[r2SCAN meta-GGA] anatase TiO2 in I41/amd (remark: doubtful: it includes the strain energy of another functional's geometry): relative energy vs. the Pnma polymorph = -69.52 meV/atom
[MACE-MPA-0 (machine-learned potential)] perovskite KTaO3, relaxed from R3c (remark: doubtful): relative energy vs. the Pnma polymorph = -225.7 meV/atom
[DFT (PBEsol)] SrHfO3 in P4/mbm: relative energy vs. the Pnma polymorph = 13.76 meV/atom
[r2SCAN meta-GGA] CaF2 in Pmc21: relative energy vs. the Pnma polymorph = 169.8 meV/atom
[rigid-ion Morse (force field)] Mg2SiO4 in P-3m1: relative energy vs. the Pnma polymorph = 65.60 meV/atom
[SevenNet-l3i5 (machine-learned potential)] HFeO2 in Pmn21: relative energy vs. the Pnma polymorph = 16.89 meV/atom
[r2SCAN+D3(BJ)] boehmite (HAlO2) in Cmc21 (remark: doubtful: it includes the strain energy of another functional's geometry): relative energy vs. the Pnma polymorph = 14.06 meV/atom
[rev-vdW-DF2] GeS in F-43m: relative energy vs. the Pnma polymorph = 366.9 meV/atom
[DFT-LDA] trigonal BaSi2 in P-3m1 (remark: doubtful: it includes the strain energy of another functional's geometry): relative energy vs. the Pnma polymorph = -47.17 meV/atom
[r2SCAN meta-GGA] Fe2P-type BaI2 (remark: doubtful: it includes the strain energy of another functional's geometry): relative energy vs. the Pnma polymorph = 3.04 meV/atom
[r2SCAN meta-GGA] CaCo2O4 in Fd-3m: relative energy vs. the Pnma polymorph = 99.00 meV/atom
[DFT (PBE)] BaH2 in P63/mmc (remark: doubtful: it includes the strain energy of another functional's geometry): relative energy vs. the Pnma polymorph = 22.96 meV/atom
[rev-vdW-DF2] GeSe in P63/mmc (remark: doubtful): relative energy vs. the Pnma polymorph = 71.86 meV/atom
[revPBE] LiCoPO4 in I-4 (remark: doubtful: it includes the strain energy of another functional's geometry): relative energy vs. the Pnma polymorph = -71.93 meV/atom
[DFT (PBE)] YVO3 in Pnma, relaxed from P21/c (remark: doubtful: it includes the strain energy of another functional's geometry): relative energy vs. the Pnma polymorph = 0.02 meV/atom
[PET-MAD-S 1.6 (machine-learned potential)] rock salt SnS (remark: doubtful: it includes the strain energy of another functional's geometry): relative energy vs. the Pnma polymorph = 83.06 meV/atom